{"compound": "triclinic SrBaCdPbTe4", "space_group": "P-1, no. 2", "method": "r2SCAN meta-GGA", "remark": "doubtful: the cell and its end members may not have kept one structure", "energy of mixing from SrBa2PbTe4 and SrCd2PbTe4 in the P2/m structure [meV/atom]": 55.27}